DFT results

- amorphous-phase InGaZnO4, In atom (neighbours O at 2.09, 2.12, 2.20 and 2.27 Å; H at 1.82 Å; nearest metal Zn at 3.02 Å; 1.82 Å from the defect) at interstitial H (charge -1; as H on metal; nearest metals In at 1.8 Å, In at 2.0 Å, Ga at 2.7 Å, Zn at 2.7 Å and Zn at 3.0 Å): r²SCAN ΔSCF (remark: not checked against measurements; a learned potential made the glass; usually not the lowest form at this charge; includes a lasting rearrangement of the glass; without the cell's charged background, about 0.2 eV higher per unit of positive charge) In 3d core-level binding energy shift relative to the In average in the defect-free film 0.21 eV
- amorphous In-Zn oxide (In:Zn = 1:3), In atom (with a share of the trapped electrons; neighbours O at 2.10, 2.17, 2.19 and 2.23 Å; nearest metal In at 2.88 Å; 3.65 Å from the defect) at interstitial H (charge -1; as a hydroxyl; nearest metals Zn at 2.3 Å, Zn at 2.3 Å, Zn at 2.4 Å, Zn at 2.5 Å and Zn at 2.7 Å): HSE06 ΔSCF on r²SCAN geometries (remark: not checked against measurements; a learned potential made the glass; it may ionize in a larger cell; metals trap two of the electrons, and in HSE06 such forms are almost never as stable as charge +1; includes a lasting rearrangement of the glass; without the cell's charged background, about 0.2 eV higher per unit of positive charge) In 3d core-level binding energy shift relative to the In average in the defect-free film -0.43 eV
- amorphous-phase In2O3, In atom (with a share of the trapped electrons; neighbours O at 2.08, 2.13, 2.17 and 2.59 Å; nearest metal In at 2.89 Å; 1.43 Å from the defect) at an O vacancy holding one H (charge -1; as H on metal; the missing O was bonded to 3 In; nearest metals In at 1.4 Å, In at 1.9 Å, In at 2.3 Å, In at 3.1 Å and In at 3.8 Å): HSE06 ΔSCF on r²SCAN geometries (remark: not checked against measurements; a learned potential made the glass; metals trap two of the electrons, and in HSE06 such forms are almost never as stable as charge +1; without the cell's charged background, about 0.2 eV higher per unit of positive charge) In 3d core-level binding energy shift relative to the In average in the defect-free film -0.08 eV
- non-crystalline In–Ga–Zn oxide with [In]:[Ga]:[Zn] = 4:1:1, In atom (with a share of the trapped electrons; neighbours O at 2.09, 2.09 and 2.11 Å; nearest metal Ga at 2.61 Å; 2.21 Å from the defect) at an O vacancy holding one H (charge -1; as H on metal; the missing O was bonded to 3 In and 1 Ga; nearest metals In at 2.2 Å, In at 2.2 Å, Ga at 2.6 Å, In at 2.9 Å and In at 3.0 Å): HSE06 ΔSCF on r²SCAN geometries (remark: not checked against measurements; a learned potential made the glass; metals trap two of the electrons, and in HSE06 such forms are almost never as stable as charge +1; includes a lasting rearrangement of the glass; without the cell's charged background, about 0.2 eV higher per unit of positive charge) In 3d core-level binding energy shift relative to the In average in the defect-free film -0.23 eV
- non-crystalline In–Ga–Zn oxide with [In]:[Ga]:[Zn] = 4:2:3, In atom (neighbours O at 2.10, 2.13, 2.21, 2.21, 2.23 and 2.36 Å; nearest metal Zn at 2.98 Å), non-defective cell, melt-quench realization 4: r²SCAN ΔSCF (remark: not checked against measurements; a learned potential made the glass) In 3d core-level binding energy shift relative to the In average in the defect-free film 0.01 eV